DFT results

PdNb2 (P4/nmm), Hf_Nb (next to 13 Nb and 1 Pd), 1 out of 16 | PET-OMat-S (machine-learned potential) | ΔE_sub: 0.21 eV
(001)-oriented InP surface (P42/mnm), thickness t = 10.4 Å | HISS (remark: doubtful: it includes the strain energy of another functional's geometry) | surface formation energy: 0.74 J m-2; vs measured: InP (F-43m): surface energy = 0.86 J/m² ((110) face, fracture surface energy)
Mo3WS4Te4 (Pmm2), V_Te (q = 0) (next to 2 Mo and 1 W), 24-atom cell, μi = μi(pure element) | r2SCAN+rVV10 | defect formation enthalpy ΔHf: 2.84 eV
Sn2MgCaP4O16 (C2/m) | DFT (PBEsol) | atomic volume: 12.1 Å3/atom
Ta5B2Ge (Fmmm), Nb substituting for Ta (4-fold site), 1 in 20 | HSE06 hybrid DFT | electronic density of states near the Fermi level (within about 0.4 eV): 0.250 states/eV per atom
(001)-oriented FeCaGe2O6 surface (C2/c), thickness t = 5.2 Å | HSE06 hybrid DFT | magnetic moment per atom: 0.40 μ_B/atom
PtB, (11-20) thin film, thickness ≈ 9 Å, Ag substituted for the outermost Pt | DFT (PBEsol) | electronic density of states near the Fermi level (within about 0.2 eV): 0.188 states/eV per atom
PtFe3 (R-3m) | DFT (PBEsol) | calculated electronic band gap: 0.00 eV
Nb4N5 (I4/m), Hf_Nb, 1 out of 16 | optB86b-vdW | electronic density of states near the Fermi level (within about 0.4 eV): 0.229 states/eV per atom
(10-10)-oriented Sn2Ga3PtCa3 surface (P-62m), thickness t = 6.2 Å | v2-sregTM | work function: 3.60 eV
NiPdSr6 (P-31c) | r2SCAN meta-GGA | lattice constant a: 7.389 angstrom | unit-cell edge length c: 14.31 angstrom
(100)-oriented Sn3Ge4 surface (C2/m), H-terminated 14.1 Å slab | r2SCAN+SOC | electron affinity χ: 4.21 eV